DFT results

According to HSE, an Os_Si center in diamond cubic Si (ground-state configuration in each charge state) has a relaxation volume of the defect with charge 0 of -1.8 Å³, a formation energy sensitivity to equibiaxial tensile strain in the (001) plane for the defect with charge 0, ∂E_form/∂ε of 14 meV/% and a formation energy change per unit tensile strain under [110] uniaxial stress, defect charge 0 of 6 meV/%. At the HSE level, a vacancy of O in bixbyite In2O3 in Ia-3 (in its lowest form at each charge) (remark: not checked against measurements) shows a relaxation volume (charge state +1, electron reservoir at the VBM) of 3.6 Å³ and a relaxation volume (charge state +1, electron reservoir at the CBM) of 9.6 Å³. At the HSE level, a Cd_C center in C in Fd3̄m (ground-state configuration in each charge state) shows a relaxation volume of the defect with charge 0 of 14.9 Å³, a formation energy sensitivity to equibiaxial tensile strain in the (001) plane for the defect with charge 0, ∂E_form/∂ε of -770 meV/%, a minimum ∂E_form/∂ε over orientations, uniaxial tension along [110] with lateral relaxation, charge state 0 of -426 meV/% and a rate of change of the formation energy with uniaxial-stress tensile strain along [110], q = 0, highest value over orientations of -337 meV/%. At the HSE level, a Ni_La center in hexagonal La₂O₃ in P3̄m1 (ground-state configuration in each charge state) (remark: not checked against measurements) shows a relaxation volume (charge state -2, electron reservoir at the VBM) of 5.0 Å³ and a relaxation volume (charge state -2, electron reservoir at the CBM) of 3.3 Å³. At the HSE level, Fᵢ–Hᵢ in m-O₂Zr (ground-state configuration in each charge state) (remark: not checked against measurements) shows a relaxation volume of the defect with charge 0 of 3.8 Å³, a formation energy sensitivity to equibiaxial tensile strain in the (001) plane for the defect with charge 0, ∂E_form/∂ε of 1 meV/% and a formation energy change per unit tensile strain under [100] uniaxial stress, defect charge 0 of 26 meV/%. At the HSE level, Al on Hf's site next to C on O's site in HfZrO4 in Pc (an ordered alloy, in its lowest form at each charge) (remark: the pair may not be bound; not checked against measurements) shows a relaxation volume (charge state -3, electron reservoir at the VBM) of 7.5 Å³, a relaxation volume (charge state -3, electron reservoir at the CBM) of 2.2 Å³, a rate of change of the formation energy with equibiaxial tensile strain in (001), charge -3, Fermi level at the top of the valence band of -83 meV/% and a formation energy strain slope, uniaxial tension ∥ [100], q = -3, E_F − E_VBM = 0 of 37 meV/%. According to r²SCAN, Ga_Al–V_N in wurtzite AlN (ground-state configuration in each charge state) (remark: not checked against measurements) has a relaxation volume (charge state +1, electron reservoir at the VBM) of 0.9 Å³, a relaxation volume (charge state +1, electron reservoir at the CBM) of 7.6 Å³, a rate of change of the formation energy with equibiaxial tensile strain in (001), charge +1, Fermi level at the top of the valence band of 98 meV/%, a dE_f/dε for uniaxial stress ∥ [100] (ε > 0 in tension, q = +1, E_F = E_VBM, min. over orientations) of 22 meV/% and a strain coefficient of the formation energy (tension positive) for uniaxial loading along [100] with free lateral relaxation, most positive over orientations, charge +1, Fermi level at E_V of 41 meV/%. According to HSE, a V_O center in polar orthorhombic HfO₂ in Pca2₁ (ground-state configuration in each charge state) (remark: not checked against measurements) has a relaxation volume (charge state +2, electron reservoir at the VBM) of 0.9 Å³, a relaxation volume (charge state +2, electron reservoir at the CBM) of 3.7 Å³, a rate of change of the formation energy with equibiaxial tensile strain in (001), charge +2, Fermi level at the top of the valence band of -70 meV/% and a formation energy strain slope, uniaxial tension ∥ [100], q = +2, E_F − E_VBM = 0 of -23 meV/%. At the r²SCAN level, antisite–interstitial pair (Si_Ni + Ni_i) in nickel silicide NiSi in Pnma (lowest-energy structure identified) shows a defect relaxation volume (96-site supercell) of 18.0 Å³, a net atomic charge of antisite Si from Bader analysis of 0.25 e and a Bader net charge of the nickel interstitial of -1.16 e. According to r²SCAN, the V_C–O complex in tantalum carbide TaC in Fm3̄m (O at a site neighboring 6 Ta) (remark: rough, from a coarse k-mesh) has a V_rel of 1.1 Å³. At the DD-r2SCAN level, Au on Ga's site in β-Ga2O3 in C2/m (in its lowest form at each charge) (remark: not checked against measurements) shows a relaxation volume of the defect with charge 0 of 8.4 Å³, a formation energy sensitivity to equibiaxial tensile strain in the (001) plane for the defect with charge 0, ∂E_form/∂ε of -158 meV/% and a formation energy change per unit tensile strain under [100] uniaxial stress, defect charge 0 of 16 meV/%. At the HSE level, V_N–Hᵢ in BN in F4̄3m (ground-state configuration in each charge state) (remark: not checked against measurements) shows a relaxation volume of the defect with charge 0 of 1.4 Å³, a formation energy sensitivity to equibiaxial tensile strain in the (001) plane for the defect with charge 0, ∂E_form/∂ε of -55 meV/%, a minimum ∂E_form/∂ε over orientations, uniaxial tension along [110] with lateral relaxation, charge state 0 of -132 meV/% and a rate of change of the formation energy with uniaxial-stress tensile strain along [110], q = 0, highest value over orientations of 77 meV/%. At the r²SCAN level, a P_Ni center in fluorite-type NiSi₂ (remark: not checked against measurements) shows a V_rel of 9.5 Å³, a formation energy sensitivity to equibiaxial tensile strain in the (001) plane, ∂E_form/∂ε of -59 meV/% and a strain derivative of the defect formation energy under uniaxial tension along [100] of -17 meV/%. According to DD-r2SCAN, B_C–F_C in 4H-CSi (ground-state configuration in each charge state) (remark: not checked against measurements) has a relaxation volume (charge state +2, electron reservoir at the VBM) of 9.1 Å³, a relaxation volume (charge state +2, electron reservoir at the CBM) of 10.1 Å³, a rate of change of the formation energy with equibiaxial tensile strain in (001), charge +2, Fermi level at the top of the valence band of -351 meV/%, a dE_f/dε for uniaxial stress ∥ [100] (ε > 0 in tension, q = +2, E_F = E_VBM, min. over orientations) of -145 meV/% and a strain coefficient of the formation energy (tension positive) for uniaxial loading along [100] with free lateral relaxation, most positive over orientations, charge +2, Fermi level at E_V of -130 meV/%. According to r²SCAN, migration of the N interstitial in Au-Al compound AuAl₂ in Fm3̄m (rate-limiting transition state for 3D diffusion, N with 2 Al and 1 Au neighbors) (remark: rough, from a coarse k-mesh) has a V_rel of 8.4 Å³. According to r²SCAN, Au_Ti–V_Ti in rock-salt NTi (in the most stable geometry along its diffusion pathway) (remark: not checked against measurements) has a V_rel of 7.8 Å³.